* gas-phase dissociation Ge(NMe2) → Ge + NMe2: r²SCAN-D4//ωB97X-D3(BJ) (remark: not checked against measurements; an atom's spin-orbit lowering may be too small) bond dissociation energy (BDE) at 0 K 3.13 eV
* NiSi in Pnma, MnP structure, setting with c > a > b, under uniaxial compressive stress along [001]: DFT (PBEsol) (remark: not well converged with the k-mesh, so an early peak may not be real) true compressive stress at 0.8% compression 1.11 GPa, true compressive stress at 2% compression 2.63 GPa, true compressive stress at 4% compression 5.06 GPa, true compressive stress at 6% compression 7.18 GPa, true compressive stress at 7.4% compression 7.56 GPa, true compressive stress at 8% compression 7.51 GPa
* Al2O3 in R-3c, corundum-type structure, in compression along [2-1-10], other stresses relaxed: DFT (r2SCAN) deformation energy (12% compressive strain) 168.2 meV atom⁻¹, deformation energy (13% compressive strain) 194.5 meV atom⁻¹, deformation energy (14% compressive strain) 219.1 meV atom⁻¹
* low-density non-crystalline InGaZnO4 (mass density 5.53 g/cm³), O atom (bonded to 2 In and 1 Zn; 3.80 Å from the defect) at an O vacancy holding two H (charge +2; as one H on metal and a hydroxyl; the missing O was bonded to 2 In and 2 Zn; nearest metals In at 1.9 Å, In at 2.1 Å, Zn at 2.4 Å, Zn at 3.1 Å and Ga at 3.6 Å): LAK on r²SCAN geometries (remark: such values missed their lab check; a learned potential made the glass; the sign means little, as η is near 1) ¹⁷O QCC (C_Q) -3.22 MHz
* amorphous InGaZnO_x (In/Ga/Zn molar ratio 1/1/2), Zn atom (bonded to 4 O; 2.43 Å from the defect) at interstitial H (charge -1; as a hydroxyl; nearest metals Zn at 2.4 Å, Zn at 2.5 Å, In at 2.7 Å, Zn at 2.8 Å and Zn at 3.3 Å): DFT (r2SCAN) (remark: not checked against measurements; a learned potential made the glass; metals trap two of the electrons, and in HSE06 such forms are almost never as stable as charge +1; includes a lasting rearrangement of the glass; without the cell's charged background, about 0.2 eV higher per unit of positive charge; with the core hole its sign may differ) initial-state Zn 1s binding energy relative to the average for zinc in the defect-free film 0.12 eV, initial-state Zn 1s core-level binding energy shift relative to the same atom in the defect-free structure 0.22 eV
* cyclo[CH(SiI)CHCHCHCH] adsorbate on the Si-terminated (110) surface of Mo3Si: rev-vdW-DF2 maximum C-C bond length within the adsorbate 1.55 Å
* amorphous HfO2 with 6.7 OH per 100 Å² of surface, reaction O-H* + Hf(NMe2)4 → O-Hf(NMe2)3* + HNMe2 (Hf(NMe2)4 = tetrakis(dimethylamido)hafnium) at a full inhibitor layer of butanethiol (bound by BuSH + OH* → C4H9S* + H2O; 3.3 per nm²), less one molecule per cell,, 1.19 nm² surface unit cell: r²SCAN+rVV10 (remark: not checked against measurements; an unconfirmed saddle; one patch of a glass that a learned potential made) saddle-point energy relative to the isolated reactants -1.10 eV, E_TS(inhibited) − E_TS(uninhibited), each at its best site 0.95 eV
* clean Si(100)-p(2×2) with buckled dimers, C atom (in C4H10Ga; bonded to 3 H and C; one of 2 alike) of reacted GaEt3 (split into C4H10Ga (on Si) and C2H5 (on Si)), surface coverage 0.85 nm⁻²: r²SCAN+rVV10 (remark: other products may be lower) bond length d(C-H) 1.09 Å, bond distance R(C–C) 1.53 Å, z − z(top heavy atom of the adsorbate-free surface) 3.2 Å
* gas-phase dissociative electron attachment e⁻ + Hf(NH2)3(NMe2) → Hf(NH2)3⁻ + NMe2: PBE0-D3(BJ)//ωB97X-D3(BJ) (remark: not checked against measurements) 0 K thermochemical threshold energy 3.72 eV
* substitutional Cu on the Ru sublattice at the Σ9 (221)/[1-10] STGB in CsCl-type RuAl, 1 solute atom per 0.80 nm²: DFT (r2SCAN) (remark: not checked against measurements) E_seg,min (from a substitutional site in bulk RuAl, negative if bound) -0.18 eV
* an adlayer of atomic N on Ni(111), 0.85 nm² cell: rev-vdW-DF2 (remark: at best metastable in rev-vdW-DF2; lies above a mixture of thinner and denser layers in rev-vdW-DF2; may be far too high, as forms that rebuild the surface were set aside) electron work function at a surface coverage of 13.0 nm⁻² 6.60 eV, average Bader charge per adsorbate at a coverage of 13.0 nm⁻² -0.75 e
* amorphous InGaZnO_x (In/Ga/Zn molar ratio 2/1/2), Zn atom (bonded to 4 O; 3.95 Å from the defect) at interstitial H (charge -1; as H on metal; nearest metals In at 1.9 Å, In at 2.0 Å, Zn at 3.1 Å, Zn at 3.3 Å and Zn at 3.5 Å): LAK on r²SCAN geometries (remark: such values missed their lab check; a learned potential made the glass; usually not the lowest form at this charge; includes a lasting rearrangement of the glass; the sign means little, as η is near 1) nuclear quadrupole coupling constant C_Q of ⁶⁷Zn 17.1 MHz
* polar o-phase of HfO2 (space group Pca2_1) doped with W at 12.5% of cation sites and charge-balanced by vacancies on 6.25% of cation sites, fully relaxed, one Hf26W4O64 special quasirandom structure (SQS), single-domain, x_1 along the long axis and x_3 along P, with P referenced to fluorite: DFT (LDA) (remark: not checked against measurements) stress-form piezoelectric constant (e33) -1.76 C m⁻², stress-form piezoelectric constant (e31) -2.59 C m⁻², stress-form piezoelectric constant (e32) -2.31 C m⁻², stress-form piezoelectric constant (e15) -0.37 C m⁻², stress-form piezoelectric constant (e24) 0.63 C m⁻²
* gas-phase reaction Si(OCH3)3(CH2CH2CH3) + Si(OH)(NH2)3 → Si(NH2)3(OSi(OCH3)2(CH2CH2CH3)) + CH3OH, second reactant: a molecular model of a silanol on nitride; surface modeled: silicon nitride: PBE0-D3(BJ)//ωB97X-D3(BJ) (remark: not checked against measurements) ΔH‡(298 K) relative to separated reactants on the singlet surface 66.0 kJ/mol
* (101)-oriented α-cristobalite SiO2 with 4.9 single surface silanol groups per square nanometer, etch step (*O)3SiF + NH3(g) → (*O)2SiF(NH2) + *OH (NH3 breaking the Si-O back bond), 1.63 nm² supercell: HSE06-D3(BJ)//r²SCAN+rVV10 with a CCSD(T) cluster correction (remark: r2SCAN+rVV10 missed its lab check on barriers; a higher saddle may lie on the way) ΔE‡ relative to the adsorbed reactants 2.00 eV, ΔE_TS vs. isolated reactants 1.22 eV, reverse barrier height 0.79 eV
* gas-phase reaction Zr(NMe2)3(OiPr) → Zr(NMe2)3 + OiPr: a collision-limit estimate on PBE0-D3(BJ) (remark: not checked against measurements) log10 of an upper bound on the high-pressure rate constant in s⁻¹ at 200 °C -32.9, log10 of an upper bound on the high-pressure rate constant in s⁻¹ at 300 °C -23.8, log10 of an upper bound on the high-pressure rate constant in s⁻¹ at 400 °C -17.4
* reaction CH3CF3(g) → CF3CH2(g) + H(g), parent molecule: 1,1,1-trifluoroethane: B2GP-PLYP-D3(BJ)//ωB97X-D3(BJ) (remark: not checked against measurements) bond dissociation energy (BDE) at 0 K 4.41 eV
* gas-phase dissociative electron attachment e⁻ + ZnMe(nBu) → Zn(nBu)⁻ + CH3: B2GP-PLYP-D3(BJ)//ωB97X-D3(BJ) (remark: not checked against measurements) 0 K thermochemical threshold energy 2.29 eV
* Al7ScN8 in Cm, substitutional molybdenum impurity at the aluminum site (MoAl), chemically ordered alloy, 2a site, 4 N neighbors, mean bond length 1.91 Å: DD-RSH-CAM luminescence band width at 300 K for capture of an electron by the defect with charge +2 0.66 eV
* SiHF3 adsorbate on Ir(111): detailed balance with unit sticking on r²SCAN+rVV10//rev-vdW-DF2 (remark: the same calculation in rev-vdW-DF2 missed its lab check on binding energies) base-10 logarithm of the desorption rate constant in s⁻¹ at 200 °C 12.0, base-10 logarithm of the desorption rate constant in s⁻¹ at 300 °C 12.4, base-10 logarithm of the desorption rate constant in s⁻¹ at 400 °C 12.7
* slab model of the orthorhombic Pca21 ZrO2 (101) surface (free-standing, 8 cation layers), in-plane lattice biaxially strained by -1.5%, c is the polar axis, negative face decorated with H⁺ and positive face with OH⁻, each at 1 per 36 Å²: HSE06 on r²SCAN+rVV10 geometries (remark: this method missed its lab check; sensitive to the arrangement of H; the k-mesh can miss a band edge) ionisation energy from the bulk band edge (polarisation's positive face) 6.95 eV, bulk-referenced ionization potential of the negatively polarized surface 6.92 eV
* splitting of surface-bound N2H4 into 2 surface-bound NH2 fragments on the (0001) face of ruthenium already carrying 9.8 NH per square nanometer, 1.02 nm² surface supercell: harmonic transition-state theory on RPBE//rev-vdW-DF2 (remark: the barrier may be too high, as the path starts above the reactants' lowest state; the layer rearranges into a higher form than its reference, and a lower one may exist; any barrier to entering the layer is left out) log10 of the reactive sticking coefficient at 300 °C, neglecting site blocking by the layer -13.2
* polar orthorhombic (Pca2_1) HfO2, Zr on 25% of cation sites, dopants filling adjacent cation planes in turn, planes normal to the polar phase's c axis, Hf24Zr8O64 periodic cell, no epitaxial constraint, relaxed lattice: r²SCAN+rVV10 (remark: not checked against measurements) orientationally averaged ε_∞ 4.82
* gas-phase dissociative electron attachment e⁻ + Hf(NHMe)(OMe)3 → Hf(OMe)3⁻ + NHMe: B2GP-PLYP-D3(BJ)//ωB97X-D3(BJ) (remark: not checked against measurements) 0 K thermochemical threshold energy 3.82 eV
* free-standing (0001) film of 12 cation layers cut from layered hexagonal (P63/mmc) AlN, 3.3 x 3.3 x 4.1 Å reference cell for hkl, uncovered surfaces: r²SCAN+rVV10 (remark: not checked against measurements) average net cation charge from Bader analysis in cation layer 1 from the surface, mean of both surfaces 2.41 e, average net cation charge from Bader analysis in cation layer 2 from the surface, mean of both surfaces 2.45 e, average net cation charge from Bader analysis in cation layer 3 from the surface, mean of both surfaces 2.45 e, average net cation charge from Bader analysis in cation layer 4 from the surface, mean of both surfaces 2.45 e, average net cation charge from Bader analysis in cation layer 5 from the surface, mean of both surfaces 2.45 e, average net cation charge from Bader analysis in cation layer 6 from the surface, mean of both surfaces 2.45 e
* Ni2YGe2 in I4/mmm, after r2SCAN structural relaxation: LAK + Boltzmann transport with a constant mean free path (remark: the same calculation in r2SCAN missed its lab check) weak-field ordinary Hall coefficient at 295 K with the magnetic field along the a axis 0.933 ×10⁻¹⁰ m³/C, low-field ordinary Hall coefficient R_H at 295 K for B ∥ c -0.876 ×10⁻¹⁰ m³/C, orientation-averaged normal Hall coefficient at 295 K (low field, negative for n-type conduction) 0.330 ×10⁻¹⁰ m³/C
* Cu in Fm-3m, interstitial carbon atom paired with a substitutional sulfur atom on the copper site, pair at 1.75 Å in a cell of 108 lattice sites, no bridging host atoms, 4 Cu in the first shell of C: PBEsol on rescaled r²SCAN geometries (remark: not checked against measurements) pair binding energy (positive when binding is favorable) 0.033 eV
* polar orthorhombic HfO2 (space group 29) with cation-site Sr at 3.12% and compensating O vacancies on 1.56% of the O sublattice, biaxially strained (-2%) (001) film, one Hf31SrO63 special quasi-random supercell, monodomain state, direction 1 the long axis and direction 3 the polar axis, with P measured from fluorite: DFT (LDA) (remark: not checked against measurements) second-order elastic constant C11 462 GPa, second-order elastic constant C22 393 GPa, second-order elastic constant C33 416 GPa, second-order elastic constant C23 149 GPa, second-order elastic constant C13 154 GPa, second-order elastic constant C12 206 GPa
* the reaction Mo((CH3)3CN)(N(CH3)2)* → Mo((CH3)3CN)* + N(CH3)2* on Mo(110): RPBE//rev-vdW-DF2 (remark: this method puts whole depositions too far uphill; a bond is so stretched that an adsorbate may be little more than its pieces; a ligand is bound by another atom than usual) Δ_rE for separately adsorbed species -0.16 eV
* the reaction Al(CH3CH(CH2)CH3)I2* → Al(CH3CH(CH2)CH3)I* + I* on Al-terminated Al3Ti(110): harmonic transition-state theory on RPBE//rev-vdW-DF2 log10 of the site-normalized backward rate constant in s⁻¹ at unit coverages, 300 °C 10.5, base-10 logarithm of the reactive sticking coefficient at 300 °C 0.0
* YF3(010) slab, reaction Y(NMe2)2* + F* → Y vacancy + YF(NMe2)2(g) at a top Y atom (originally bonded to 8 F), surface unit cell of 1.66 nm²: HSE06-D3(BJ)//r²SCAN+rVV10 (remark: not checked against measurements; a state may be metastable) energy required for desorption of the etch product 5.88 eV
* breithauptite (NiSb) in P63/mmc, J ⟂ [-12-10] within the (10-11) surface plane, single crystal, Fuchs-Sondheimer-type diffuse surfaces with p = 0: r²SCAN + a Boltzmann size-effect model (remark: not checked against measurements; its bulk resistivity comes from a calculation that missed its lab check) 295 K resistivity of a square nanowire, 5 nm × 5 nm cross-section 30.6 μΩ·cm, 295 K resistivity of a square nanowire, 10 nm × 10 nm cross-section 19.5 μΩ·cm, 295 K resistivity of a square nanowire, 20 nm × 20 nm cross-section 13.9 μΩ·cm